First-principles data

r2SCAN gives Fe$_2$Ga (P6$_2$22) a cell volume per atom of 12.5 Å^3/atom. r2SCAN gives K$_2$NbMo$_7$S$_{16}$ (P1) a calculated E$_g$ of 0.33 eV. HSE06 gives gallium(II) selenide (P-3m1) a calculated minimum direct energy gap of 1.63 eV and a calculated fundamental gap including spin–orbit effects of 1.60 eV. Experimentally, GaSe (layered) has a band gap of 2.05 eV (300 K, direct). Experimentally, GaSe (ε, P-6m2) has a smallest direct gap of 2.03 eV (single crystal, 300 K, from excitonic lineshape fit to absorption edge, E perpendicular to c, optical absorption). r2SCAN predicts that Fe$_{10}$Pd$_{17}$Al$_3$ (Cmm2) has a cell volume per atom of 14.0 Å^3/atom. the study of doping limits (r2SCAN+rVV10, against HSE06's band edges) predicts that LiAl5Sb4Te2 (C2) has a p-type doping limit relative to the valence band maximum of 0.57 eV, an n-type doping limit below the conduction band minimum of 0.59 eV and a min(n-type doping limit below CBM, p-type doping limit above VBM) of 0.57 eV. r2SCAN+rVV10 predicts that GdSb$_{12}$As$_{10}$PTe$_{36}$ (Cm) has a calculated E$_g$ of 0.37 eV. r2SCAN predicts that ordered Ba$_{1.5}$Sr$_{1.5}$BeO$_4$ (R32) has a formation energy of -2.90 eV/atom. r2SCAN+U predicts that MnGeO4 (Cmmm) has a density of 5.70 g cm⁻³ and an E$_{compound}$ − E$_{competing}$ phases of 0 meV per atom. r2SCAN gives ThV$_{26}$ (Im-3m) a density of 6.82 g cm⁻³, an atomization energy per atom of 4.69 eV/atom and a DOS at E$_F$ of 1.07 per eV per atom. r2SCAN predicts that the (001) surface of Sr$_3$Ca$_4$O$_5$(O$_2$)$_2$ (I4/mmm) has a VBM depth below vacuum of 5.18 eV. r2SCAN+rVV10 predicts that TmLuO$_2$(O$_2$) (P2$_1$/m) has a formation energy of -3.32 eV/atom. HSE06 gives Li$_2$CaZrF$_8$ (I-4) a cell volume per atom of 11.5 Å^3/atom. HSE06 gives wurtzite zinc(II) selenide a calculated minimum direct energy gap of 2.52 eV and a calculated fundamental gap including spin–orbit effects of 2.38 eV. In the lab, it shows a band gap of 2.8 eV (wurtzite). r2SCAN predicts that Sc$_2$CuAgSn$_2$ (P-4m2) has a density of 6.49 g cm⁻³, an atomization energy per atom of 4.09 eV/atom and a DOS at E$_F$ of 0.134 per eV per atom. r2SCAN gives Sc$_2$WC$_2$Br (P-6m2) a bulk modulus B of 140 GPa. r2SCAN+D4 gives hexagonal graphite (carbon) an elongation of the equilibrium morphology of 1, an ECS flatness of 26.85, a percentage of total facet area from the dominant form in the equilibrium morphology of 91 %, an average surface energy of the equilibrium crystal shape of 0.50 J m⁻² and a sphericity of the equilibrium crystal shape of 0.25. Experiment gives it a mean surface energy of 0.11 J/m² (graphite, powder). r2SCAN predicts that the (021) surface of Ir$_2$Zn$_2$Sb (Pcca) has a surface energy per unit area of 1.24 J m⁻². r2SCAN predicts that Zr$_{11}$N$_{12}$ (R-3m) has a cell volume per atom of 12.2 Å^3/atom. r2SCAN predicts that Hf3C2N (P-3m1) has a formation energy of -1.44 eV/atom. r2SCANh gives Ca$_2$RhNbO$_6$ (P2$_1$/c) a calculated E$_g$ of 2.32 eV. HSE06 gives potassium metasilicate (Cmcm) a formation energy of -2.38 eV/atom. When K2SiO3 (phase not stated) is measured, the formation enthalpy is -365.9 kcal/mol (298 K). r2SCAN gives the (101) surface of Pt2RhO6 (P42/mnm) a surface energy per unit area of 1.91 J m⁻². HSE06 gives Mg2SnSiP4 (I-4) a calculated E$_g$ of 2.34 eV. r2SCAN+rVV10 gives the (101) surface of CuGaTeS (I212121) a surface energy per unit area of 0.49 J m⁻². r2SCAN+rVV10 gives the (010) surface of Sr$_3$BrCl$_5$ (C2/m) a surface energy per unit area of 0.32 J m⁻². r2SCAN predicts that ordered Zn$_2$NBr$_{0.5}$Cl$_{0.5}$ (I-42m) has a bulk modulus B of 83 GPa. PBEsol gives Nb3WIr2Pt6 (Pmm2) a magnetic moment per atom of 0.00 μB/atom. r2SCAN gives V4C3N (R-3m) a density of 5.98 g cm⁻³, an E$_{compound}$ − E$_{competing}$ phases of 122 meV per atom, an atomization energy per atom of 6.46 eV/atom and a DOS at E$_F$ of 0.50 per eV per atom. r2SCAN gives Gd$_2$Pt (Pnma) an elastic shear modulus of 20 GPa and an elastic modulus (E) of 55 GPa. r2SCAN+rVV10 predicts that Sr2Ni (P-3m1) has a largest atomic magnetic moment of 0.31 μ_B, a spontaneous magnetization of 0.00 T, an abs((N_↑ − N_↓)/(N_↑ + N_↓)) at E$_F$ of 0.00 % and an E(lowest non-FM order) − E(FM) of -10 meV per magnetic atom. HSE06 gives Cu$_2$SnSeS$_2$ (Cmc2$_1$) a calculated minimum direct energy gap of 0.60 eV and a calculated fundamental gap including spin–orbit effects of 0.60 eV. HSE06+D3 predicts that indium(I) chloride (Cmcm) has a calculated minimum direct energy gap of 1.60 eV, a calculated fundamental gap including spin–orbit effects of 1.38 eV, a density of 4.44 g cm⁻³ and an E$_{compound}$ − E$_{competing}$ phases of 49 meV per atom. In experiments on InCl (Cmcm), the density is 4.18 g/cm³ (red form).